First-principles data

rhombohedral CoF6LiPd [#146], transition: Curie | r²SCAN linear response | Weiss temperature from linear-response exchange parameters: -353 K | linear-response magnon bandwidth W: 203 meV | Dsw (linear response): 868 meV Å²
monoclinic LiSe4V2 [#12] | r²SCAN | net spin moment: 0.43 μB/atom
orthorhombic Au3Y [#59] | r²SCAN | net spin moment: 0.00 μB/atom
monoclinic CdO6Ta2 [#9] | r²SCAN | calculated minimum direct band gap: 4.57 eV